AlAs5B4 (Imm2) by r²SCAN -> calculated minimum vertical band gap 0.866 eV
Pb2SrTe3 (Immm) by EV93 -> mean electronic dielectric constant ε_∞ 13.38, polarization-averaged long-wavelength refractive index 3.659
Hf4Te5S3 (Cm) by r2SCAN+D3(BJ) -> atomic volume 28.2 A^3/atom
Cr6Fe7 (R-3m), ε_biax = +1% in the (0001) plane by GGA-PBEsol (remark: doubtful) -> N(E) within ~0.4 eV of E_F 1.374 states/eV per atom, spin polarisation near the Fermi level 1.18 %, highest spin magnetic moment among all atomic sites 0.804 μ_B, E(ε) − E(0) 3.312 meV/atom, mean biaxial stress (tension positive) 5.036 GPa
Al2CdO4 (P21/m) by HSE06 -> E_form -2.56 eV atom⁻¹; vs expt.: Al2CdO4 (phase not stated): formation enthalpy -458.8 kcal/mol (298 K)
C5HfNb2Si2 (P3m1) by MS2 -> N(E) within ~0.2 eV of E_F 0.344 states/eV per atom
ZrSnTe4 (Cmc21) by HSE06 -> calculated band gap E_g 0.63 eV
CrO (P42/mmc), ε_biax = -0.8% in the (001) plane by GGA-PBEsol -> highest spin magnetic moment among all atomic sites 2.995 μ_B, E_MCA (positive: easy axis, negative: easy plane) -0.087 meV/atom, magnetocrystalline anisotropy constant K (K > 0 for an easy axis) -1.306 MJ/m³, orbital contribution to the magnetic moment of the most magnetic element -0.014 μ_B, E(ε) − E(0) 0.584 meV/atom, mean biaxial stress (tension positive) -0.832 GPa